Relaxed structures from a DFT study of Sb on As's site in Ga7AlAs8 (F-43m)

They can include metastable forms and reference structures, such as a clean host or a free molecule. Learned potentials proposed many of the starting structures, and made any amorphous part.

A periodic cell (Al4As31Ga28Sb), relaxed in r2SCAN:
64
Lattice="0 11.3396 0 -11.3396 0 0 0 0 11.3396" pbc="T T T"
As -7.086 1.397 1.385
As -1.413 1.421 1.41
As -9.942 4.252 1.385
As -4.225 4.257 1.39
As -7.08 7.115 1.39
As -1.413 7.094 1.412
As -9.918 9.925 1.41
As -4.244 9.924 1.41
Ga -8.503 0.005 2.829
Ga -11.333 2.836 2.83
Ga -5.595 2.762 2.756
Ga -8.575 5.745 2.752
Ga -2.828 5.676 2.83
Ga -5.662 8.512 2.83
Ga -0.007 8.519 2.828
Ga -2.819 11.332 2.827
As -4.228 1.393 4.25
Sb -7.082 4.258 4.242
As -1.412 4.256 4.246
As -9.944 7.11 4.249
As -4.232 7.107 4.248
As -7.084 9.927 4.246
As -1.41 9.93 4.245
As -9.951 1.387 4.253
Ga -5.666 -0.001 5.668
Ga -8.574 2.766 5.726
Ga -2.826 2.837 5.662
Ga 0 5.672 5.668
Ga -8.502 8.513 5.662
Ga -2.82 8.521 5.657
Al -0.012 11.327 5.676
Al -5.587 5.75 5.754
As -7.085 1.401 7.103
As -1.413 1.422 7.085
As -9.938 4.254 7.104
As -4.218 4.252 7.108
As -7.087 7.118 7.107
As -1.415 7.096 7.084
As -9.917 9.926 7.084
As -4.242 9.925 7.085
Ga -2.831 0.009 8.502
Ga -5.663 2.837 8.502
Ga -0.005 2.836 8.51
Ga -8.503 5.677 8.503
Ga -2.817 5.676 8.513
Ga -11.33 8.506 8.501
Ga -5.664 8.521 8.512
Ga -8.501 11.333 8.51
As -9.923 1.414 9.919
As -4.254 1.414 9.924
As -7.084 4.255 9.915
As -1.411 4.255 9.915
As -9.926 7.085 9.925
As -4.25 7.09 9.921
As -7.082 9.928 9.916
As -1.414 9.922 9.915
Ga 0.001 0 11.335
Ga -8.502 2.837 11.328
Ga -2.82 2.839 11.318
Ga -5.668 5.671 11.332
Al -0.014 5.67 11.328
Ga -8.5 8.519 11.318
Ga -2.831 8.507 11.334
Al -5.667 11.326 11.328

A periodic cell (Al4As31Ga28Sb), relaxed in r2SCAN:
64
Lattice="0 11.3396 0 -11.3396 0 0 0 0 11.3396" pbc="T T T"
Ga -5.684 5.658 0.002
Al -0.007 5.661 0.005
Al -5.681 11.335 0.006
Ga -11.269 0.071 0.075
Ga -2.91 8.434 0.07
As -7.089 1.422 1.418
As -1.42 1.444 1.441
As -9.919 4.254 1.418
As -4.254 4.254 1.418
As -7.089 7.089 1.419
As -1.418 7.068 1.437
As -9.896 9.921 1.441
As -4.275 9.924 1.438
Ga -8.495 0.008 2.848
Ga -2.836 0.001 2.836
Ga -11.333 2.846 2.847
Ga -5.669 2.835 2.833
Ga -8.505 5.67 2.834
Ga -2.838 5.666 2.844
Ga -5.675 8.502 2.845
Ga -0.001 8.505 2.836
As -7.087 4.252 4.248
As -1.419 4.253 4.248
As -7.089 9.921 4.249
As -1.419 9.922 4.248
As -9.931 1.41 4.262
As -4.257 1.417 4.255
As -9.924 7.083 4.253
As -4.263 7.077 4.26
Ga -5.686 0 5.659
Ga -8.507 2.834 5.663
Ga -2.835 2.847 5.656
Al -5.677 5.663 5.674
Ga 0 5.656 5.659
Ga -8.495 8.505 5.657
Ga -2.837 8.504 5.66
Al -0.009 11.332 5.672
As -7.091 1.421 7.085
As -1.416 1.442 7.063
As -9.92 4.25 7.086
As -4.253 4.253 7.084
As -7.088 7.087 7.083
As -1.42 7.066 7.062
As -9.9 9.925 7.064
As -4.275 9.922 7.063
Ga -2.91 0.08 8.432
Ga -11.262 8.429 8.431
Ga -8.502 0 8.504
Ga -5.678 2.846 8.502
Ga -0.002 2.838 8.504
Ga -8.495 5.663 8.502
Ga -2.836 5.669 8.503
Ga -5.673 8.505 8.502
As -9.905 1.436 9.921
As -4.286 1.434 9.93
As -7.089 4.252 9.92
As -1.419 4.254 9.919
As -9.907 7.054 9.931
As -4.279 7.062 9.924
As -7.087 9.922 9.919
Sb -1.417 9.922 9.918
Ga -8.496 2.846 11.337
Ga -2.837 2.838 11.334
Ga -8.503 8.504 11.332

A periodic cell (Al8As63Ga56Sb), relaxed in r2SCAN:
128
Lattice="-11.3396 0 11.3396 0 11.3396 11.3396 -11.3396 11.3396 0" pbc="T T T"
Ga 0 -0.001 -0.001
As -1.417 1.416 1.416
As -4.253 4.247 1.418
As -7.091 7.087 1.418
As -9.923 9.922 1.418
Ga -2.838 5.659 2.849
Ga -5.68 8.503 2.847
As -4.251 1.418 4.248
As -9.922 7.089 4.248
As -7.085 4.256 4.253
As -1.416 4.252 4.254
As -4.255 7.086 4.258
As -12.756 9.924 4.254
As -7.089 9.923 4.253
As -9.922 12.758 4.251
Ga -8.503 2.835 5.666
Ga -2.837 2.846 5.661
Al -5.669 5.67 5.671
Ga 0 5.671 5.67
Ga -8.495 8.503 5.662
Al -11.339 11.34 5.665
Ga -5.668 11.338 5.67
As -7.092 1.417 7.088
As -9.922 4.247 7.088
As -4.252 4.257 7.086
As -12.755 7.06 7.059
As -7.081 7.087 7.084
As -1.417 7.088 7.088
As -15.62 9.923 7.06
As -9.901 9.925 7.064
As -4.251 9.922 7.089
As -12.753 12.779 7.061
As -7.084 12.759 7.084
As -9.92 15.595 7.085
Ga -11.26 8.425 8.428
Ga -14.254 11.421 8.426
Ga -5.68 2.848 8.501
Ga -8.49 5.659 8.5
Ga -2.835 5.67 8.504
Ga -5.67 8.505 8.505
Ga -8.499 11.338 8.504
Ga -11.342 14.18 8.505
As -9.924 1.417 9.923
As -12.756 4.256 9.924
As -7.087 4.253 9.924
As -15.618 7.061 9.926
As -9.897 7.058 9.923
As -4.252 7.089 9.922
As -18.425 9.924 9.923
Sb -12.754 9.929 9.918
As -7.086 9.923 9.923
As -1.418 9.922 9.922
As -15.621 12.782 9.925
As -9.899 12.78 9.921
As -4.254 12.756 9.924
As -12.757 15.595 9.922
As -7.089 15.591 9.921
As -9.925 18.427 9.925
Ga -8.506 2.835 11.341
Al -11.34 5.667 11.34
Ga -5.668 5.671 11.339
Ga -19.844 8.506 11.337
Ga -8.5 8.504 11.337
Ga -2.834 8.506 11.341
Al -17.013 11.339 11.34
Al -5.668 11.338 11.338
Ga -14.174 14.18 11.337
Ga -8.494 14.185 11.344
Al -11.341 17.01 11.338
Ga -5.684 16.995 11.344
Ga -14.248 8.43 11.415
Ga -11.261 11.417 11.42
As -9.921 4.253 12.757
As -12.758 7.06 12.78
As -7.085 7.085 12.759
As -15.617 9.923 12.779
As -9.893 9.923 12.786
As -4.253 9.924 12.755
As -18.426 12.758 12.756
As -12.757 12.783 12.783
As -7.08 12.756 12.752
As -15.594 15.594 12.76
As -9.923 15.598 12.754
As -12.754 18.427 12.754
Ga -11.337 2.835 14.173
Ga -8.505 5.668 14.175
Ga -11.343 8.505 14.177
Ga -19.844 11.342 14.173
Ga -14.175 11.337 14.178
Ga -8.49 11.349 14.189
Ga -2.834 11.337 14.173
Ga -17.012 14.175 14.176
Ga -11.333 14.188 14.187
Ga -5.673 14.173 14.175
Ga -14.173 17.014 14.174
Ga -8.506 17.007 14.174
Ga -17.005 19.845 14.173
Ga -11.343 19.845 14.174
As -9.922 7.087 15.594
As -12.756 9.923 15.593
As -7.088 9.92 15.592
As -15.593 12.759 15.595
As -9.926 12.755 15.6
As -18.426 15.595 15.592
As -12.759 15.592 15.592
As -15.597 18.423 15.593
Ga -14.174 8.505 17.008
Ga -8.506 8.505 17.013
Al -11.341 11.337 17.011
Ga -5.684 11.345 16.995
Ga -19.843 14.176 17.006
Ga -14.174 14.174 17.013
Al -17.01 17.008 17.01
Ga -11.334 16.996 16.995
Ga -14.174 19.844 17.003
As -9.923 9.924 18.427
As -12.754 12.756 18.425
As -15.593 15.593 18.425
As -18.426 18.425 18.423
Ga -11.337 8.506 19.844
Ga -14.173 11.343 19.845
Ga -17.006 14.175 19.844
Ga -11.343 14.174 19.846
Ga -19.844 17.014 19.845
Ga -14.174 17.005 19.845
Ga -17.014 19.844 19.845
Ga -19.846 22.677 19.846
Ga -14.173 14.174 22.676

A periodic cell (Al4As31Ga28Sb), relaxed in HSE06:
64
Lattice="0 11.3396 0 -11.3396 0 0 0 0 11.3396" pbc="T T T"
Ga -5.684 5.658 0.002
Al -0.007 5.661 0.005
Al -5.681 11.335 0.006
Ga -11.269 0.071 0.075
Ga -2.91 8.434 0.07
As -7.089 1.422 1.418
As -1.42 1.444 1.441
As -9.919 4.254 1.418
As -4.254 4.254 1.418
As -7.089 7.089 1.419
As -1.418 7.068 1.437
As -9.896 9.921 1.441
As -4.275 9.924 1.438
Ga -8.495 0.008 2.848
Ga -2.836 0.001 2.836
Ga -11.333 2.846 2.847
Ga -5.669 2.835 2.833
Ga -8.505 5.67 2.834
Ga -2.838 5.666 2.844
Ga -5.675 8.502 2.845
Ga -0.001 8.505 2.836
As -7.087 4.252 4.248
As -1.419 4.253 4.248
As -7.089 9.921 4.249
As -1.419 9.922 4.248
As -9.931 1.41 4.262
As -4.257 1.417 4.255
As -9.924 7.083 4.253
As -4.263 7.077 4.26
Ga -5.686 0 5.659
Ga -8.507 2.834 5.663
Ga -2.835 2.847 5.656
Al -5.677 5.663 5.674
Ga 0 5.656 5.659
Ga -8.495 8.505 5.657
Ga -2.837 8.504 5.66
Al -0.009 11.332 5.672
As -7.091 1.421 7.085
As -1.416 1.442 7.063
As -9.92 4.25 7.086
As -4.253 4.253 7.084
As -7.088 7.087 7.083
As -1.42 7.066 7.062
As -9.9 9.925 7.064
As -4.275 9.922 7.063
Ga -2.91 0.08 8.432
Ga -11.262 8.429 8.431
Ga -8.502 0 8.504
Ga -5.678 2.846 8.502
Ga -0.002 2.838 8.504
Ga -8.495 5.663 8.502
Ga -2.836 5.669 8.503
Ga -5.673 8.505 8.502
As -9.905 1.436 9.921
As -4.286 1.434 9.93
As -7.089 4.252 9.92
As -1.419 4.254 9.919
As -9.907 7.054 9.931
As -4.279 7.062 9.924
As -7.087 9.922 9.919
Sb -1.417 9.922 9.918
Ga -8.496 2.846 11.337
Ga -2.837 2.838 11.334
Ga -8.503 8.504 11.332

A periodic cell (Al4As31Ga28Sb), relaxed in DD-RSH-CAM:
64
Lattice="0 11.3396 0 -11.3396 0 0 0 0 11.3396" pbc="T T T"
Ga -8.496 2.846 -0.001
Ga -5.684 5.658 0.002
Al -0.007 5.661 0.005
Al -5.68 11.335 0.005
Ga -11.269 0.072 0.075
Ga -2.91 8.435 0.071
As -7.084 1.416 1.413
As -1.419 1.444 1.44
As -9.926 4.258 1.414
As -4.254 4.254 1.418
As -7.088 7.089 1.419
As -1.414 7.062 1.433
As -9.896 9.921 1.44
As -4.281 9.928 1.434
Ga -8.496 0.007 2.849
Ga -2.836 0 2.836
Ga -11.333 2.845 2.848
Ga -5.67 2.835 2.833
Ga -8.505 5.669 2.834
Ga -2.839 5.665 2.845
Ga -5.676 8.502 2.846
Ga -0.002 8.505 2.835
As -1.419 4.254 4.248
As -7.088 9.921 4.249
As -9.934 1.407 4.266
As -4.256 1.418 4.253
As -7.083 4.256 4.255
As -9.923 7.085 4.252
As -4.267 7.074 4.264
As -1.414 9.927 4.255
Ga -5.685 0 5.658
Ga -8.508 2.833 5.663
Ga -2.835 2.848 5.657
Al -5.677 5.663 5.674
Ga 0 5.656 5.658
Ga -8.495 8.505 5.657
Ga -2.838 8.504 5.66
Al -0.008 11.333 5.672
As -7.09 1.421 7.085
As -1.412 1.436 7.059
As -9.92 4.251 7.085
As -4.259 4.258 7.079
As -7.083 7.082 7.079
As -1.419 7.066 7.062
As -9.906 9.929 7.059
As -4.275 9.923 7.063
Ga -2.911 0.08 8.433
Ga -11.262 8.428 8.432
Ga -8.502 -0.001 8.504
Ga -5.678 2.845 8.503
Ga -0.003 2.839 8.504
Ga -8.495 5.662 8.503
Ga -2.836 5.668 8.503
Ga -5.673 8.505 8.502
As -9.904 1.438 9.92
As -4.289 1.431 9.933
As -7.088 4.253 9.92
As -1.415 4.258 9.925
As -9.91 7.051 9.934
As -4.278 7.063 9.923
As -7.082 9.927 9.925
Sb -1.416 9.923 9.918
Ga -2.838 2.837 11.334
Ga -8.503 8.504 11.333
